Calculations on CH₃C(O)CHCHCHCH* → CH₃C(O)CHCCHCH* + H* on Ir(111) with RPBE//rev-vdW-DF2 yield a barrier height from the adsorbed reactant to the transition state of 0.50 eV. With r²SCAN+rVV10, we obtain for the etch step (*Si)2(*SiCl)Si• + CH2F2(g) → (*Si)2(*SiCl)SiF + CH2F(g) (the dangling bond taking F from CH2F2) on Si(100)(2×1) with two Cl atoms per dimer (one on each Si) (1.18 nm² cell) a newly formed Si–F bond distance in the product state of 1.60 angstrom. Calculations on a W_Sc center in cubic Sc₂O₃ (Ia3̄, no. 206) (on the 8a site with 6 O neighbours at a mean 2.12 Å) with DD-RSH-CAM yield a highest stable charge q of 3 e and a lowest thermodynamically stable charge state of -1 e. With hybrid DFT (HSE06), we obtain for Ta₄N₅ (I4/m, no. 87) (r2SCAN structure) a ⟨vF⟩ of 10.5 ×10⁵ m/s. Calculations on a Ga atom (bonded to 4 O at 1.81 to 1.97 Å) (the lower in coupling of 2 such) in amorphous InGaZnO4 (cooled at 3 K/ps) (defect-free, quenched sample 2) with LAK on r²SCAN geometries (remark: such values missed their lab check; a learned potential made the glass) yield a nuclear quadrupole coupling constant C_Q of ⁷¹Ga of -26.7 MHz. With ωB97M-V/C-PCM//B3LYP-D4, we obtain for the aqueous oxidation of the Si-Si bond of Si(OH)-Si across the dimer of a nine-atom cage cut from Si(100) and capped with H (a cluster model of silicon) by H2O2 (3 further explicit waters, etchant at 1 mol/L, multistep oxidation) (remark: this method missed its lab check) a ΔG(separated reactants → reactant complex) at 25 °C of 25.7 kJ/mol, a G(adduct intermediate) − G(separated reactants) at 25 °C of 79.9 kJ/mol, a Gibbs energy at 25 °C of the 2nd TS (forming bond Si–O, breaking bonds Si–Si and O–O, 2 hydrogen transfers) minus that of the separated reactants of 96.3 kJ/mol and a G(product complex) − G(separated reactants) at 25 °C of -492.5 kJ/mol. With CCSD(T)//ωB97X-D3(BJ), we obtain for the electron-impact fragmentation of CH₂FCN gas into the cation CH₂CN⁺ and the atomic anion F⁻ (parent molecule: fluoroacetonitrile) (remark: not checked against measurements) a thermochemical reaction threshold ΔE(0 K) of 11.09 eV. With r²SCAN+rVV10, we obtain for O₂ adsorbate on a clean GaAs(110) substrate (coverage 0.74 per nm², intact) (remark: a bond of the surface opens) a min. d(O–Ga), adsorbate O to surface Ga of 1.91 angstrom, a min. d(O–As), adsorbate O to surface As of 1.87 angstrom and a maximum adsorption-induced O–O bond length change of 0.297 angstrom.